Simulation summary

When a (010)-oriented surface of Ba$_{2}$Y$_{2}$O$_{5}$ (space group C2/m) (d$_{slab}$ = 8.5 Å) is calculated with HSE06, the surface energy γ is 0.74 J/m².
When Cu$_{10}$Sn$_{3}$ (space group P6$_{3}$/m) is calculated with LDA, the density of states within about 0.4 eV of the Fermi energy is 0.219 states/eV per atom.
We ran PET-OMat-S (machine-learned potential) on ScCoNiGe2 (space group I-4m2) and found that its formation enthalpy is -0.53 eV/atom.
When tantalum incorporated on the germanium sublattice (TaGe) in dinickel germanide (Ni$_{2}$Ge) (space group P6$_{3}$/mmc) (25% Ta doping) is calculated with r2SCAN, the density of states within about 0.4 eV of the Fermi energy is 0.625 states/eV per atom.
We ran HSE06 on a neutral vacancy on the nickel sublattice (VNi) (site 2 of 2) in Ni$_{3}$Se$_{4}$O$_{10}$Cl$_{2}$ (space group C2/m) (relative to the pure elements, supercell of 38 atoms) (remark: not the ground state) and found that its energy of formation is 6.94 eV.
When Au substituting for Rh in Rh3Pt (space group Pm-3m) (1 in 24) is calculated with MACE-MPA-0 (machine-learned potential), the substitutional energy is 0.67 eV.
We ran PET-OMat-S (machine-learned potential) on SnGe₃SeSTe₂ (space group Pm) and found that its bulk modulus K is 18 GPa.
When a sheet of indium(III) bromide (InBr$_{3}$) (space group C2/m) (N = 3 layers) is calculated with r²SCAN+D3(BJ), the cleavage energy E$_{cl}$ is 0.18 J/m².
We ran PBEsol on Co$_{2}$Au$_{10}$InSn$_{3}$ (space group Cm) and found that its calculated E$_{g}$ is 0.00 eV.
We ran rVV10 on VPt$_{2}$SSe$_{5}$ (space group Cm) and found that its density of states within about 0.2 eV of the Fermi energy is 0.300 states/eV per atom, its DOS spin polarization near E$_{F}$ is 64.69 %, its G$_{H}$ is 21.97 GPa, its Young's modulus (Voigt–Reuss–Hill average) is 56.72 GPa, its largest on-site spin moment is 1.114 μB and its VRH Poisson's ratio is 0.291.
We ran PBEsol on ordered Cd$_{0.8}$Zn$_{0.2}$S (space group R3m) and found that its hole effective mass (harmonic mean over directions) is 0.306 m₀, its G$_{H}$ is 19.30 GPa, its Young's modulus (Voigt–Reuss–Hill average) is 52.57 GPa, its elastic stiffness constant C$_{11}$ is 92.62 GPa and its elastic stiffness constant C$_{12}$ is 48.46 GPa.
When Hf$_{5}$Zr$_{2}$C$_{3}$N$_{4}$ (space group Cm) is calculated with TM, the density of states within about 0.4 eV of the Fermi energy is 0.241 states/eV per atom.
When selenium incorporated on the tellurium sublattice (SeTe) in SrAg$_{2}$Te$_{2}$ (space group I4/mmm) (1-in-18 replacement) is calculated with r2SCAN, the unit-cell parameter a is 4.267 angstrom, the c-axis lattice parameter is 15.18 angstrom, the mean dopant–neighbour distance over the 4 closest atoms is 2.845 angstrom and the relative change in volume per atom is -0.818 %.
We ran rVV10+SOC on cadmium incorporated on the tin sublattice (CdSn) in Ti$_{3}$Sn (space group Pm-3m) (1-in-8 replacement) and found that its density of states within about 0.4 eV of the Fermi energy is 1.511 states/eV per atom.
When a (11-20)-oriented surface of MgCuS$_{2}$ (space group P3m1) (d$_{slab}$ = 5.7 Å) is calculated with r2SCAN, the mean nearest-neighbour distance is 2.260 angstrom, the film thickness measured between the outermost atomic centers is 4.306 angstrom and the shortest interatomic distance is 2.194 angstrom.
When Y6AlSb2 (space group P-62m) is calculated with PET-OMAD-S (machine-learned potential), the lowest zone-centre optic mode frequency (negative when imaginary) is 64.32 cm⁻¹.
We ran PBE0 on Ag13Al2Ga11O26 (space group P-1) (far pair) and found that its calculated width of the largest electronic gap close to E$_{F}$ is 2.880 eV and its calculated energy gap between occupied and unoccupied states is 2.880 eV.
We ran HSE06 on scheelite-type zirconium germanate and found that its calculated width of the largest electronic gap close to E$_{F}$ is 5.800 eV and its calculated energy gap between occupied and unoccupied states is 5.800 eV.
We ran r2SCAN on a (010)-oriented surface of Y$_{5}$HfP$_{6}$ (space group C2/m) (d$_{slab}$ = 17.6 Å) and found that its density of states within about 0.2 eV of the Fermi energy is 0.178 states/eV per atom.
When a neutral Hf vacancy in HfCrAlC (space group P-6m2) (32-atom cell) is calculated with r2SCAN, the mean radial displacement of the defect's first coordination shell (positive outward) is 0.028 angstrom and the maximum host-atom displacement Δr$_{max}$ is 0.097 angstrom.
We ran r²SCAN+D3(BJ)-ATM on arsenic incorporated on the sulfur sublattice (AsS) in Mg$_{2}$CuGaS$_{4}$ (space group I-42m) (1-in-16 replacement) and found that its net spin magnetisation per cell is 1 μB and its largest on-site spin moment is 0.238 μB.
We ran r2SCAN on Sr$_{6}$RhGa$_{2}$ (space group P31m) and found that its density of states within about 0.4 eV of the Fermi energy is 0.680 states/eV per atom.
We ran HSE06 on a (100)-oriented surface of Ti$_{2}$MoAl$_{3}$ (space group Cmmm) (d$_{slab}$ = 6.1 Å) and found that its calculated E$_{g}$ is 0.00 eV.
We ran r2SCAN on indium incorporated on the gallium sublattice (InGa) in CaGa$_{2}$As$_{2}$ (space group P6$_{3}$/mmc) (1-in-28 replacement) and found that its substitutional energy is 0.14 eV.
We ran HISS+SOC on Cs$_{2}$Cd$_{2}$OSe$_{2}$ (space group C2/m) and found that its calculated E$_{g}$ is 2.84 eV.
We ran r²SCAN+D3(BJ) on lithium incorporated on the tungsten sublattice (LiW) in 2H-tungsten diselenide (1-in-18 replacement) and found that its unit-cell parameter a is 3.316 angstrom, its c-axis lattice parameter is 12.98 angstrom, its mean dopant–neighbour distance over the 6 closest atoms is 2.582 angstrom and its relative change in volume per atom is 0.475 %.
We ran r²SCAN+D3(BJ) on antimony incorporated on the osmium sublattice (SbOs) in osmium tetrachloride (OsCl$_{4}$) (space group Cmmm) (1-in-6 replacement) and found that its largest on-site spin moment is 1.271 μB.
When tin incorporated on the gallium sublattice (SnGa) (next to 4 N) in Ga$_{2}$AlN$_{2}$P (space group P3m1) (1-in-8 replacement) is calculated with HSE06 (remark: doubtful: it includes the strain energy of another functional's geometry), the substitutional energy is 2.49 eV.
When a (10-10)-oriented surface of Sr$_{2}$Ag$_{6}$Sn (space group P-3m1) (d$_{slab}$ = 10.3 Å) is calculated with r2SCAN, the WF is 2.81 eV.
We ran HSE12 on Sb$_{3}$Te$_{2}$ (space group R-3m) and found that its density of states within about 0.2 eV of the Fermi energy is 0.432 states/eV per atom.
We ran rVV10 on ordered GaTe$_{0.5}$Se$_{0.5}$ (space group C2/m) and found that its G$_{H}$ is 14.69 GPa, its Young's modulus (Voigt–Reuss–Hill average) is 37.43 GPa and its VRH Poisson's ratio is 0.274.
When Pt substituting for Ni in CaNiGa4 (space group Pmma) (1 in 4) is calculated with r2SCAN, the unit-cell parameter a is 7.599 angstrom, the b-axis lattice constant is 4.005 angstrom, the c-axis lattice parameter is 6.926 angstrom, the mean dopant–neighbour distance over the 9 closest atoms is 2.640 angstrom and the relative change in volume per atom is 1.911 %.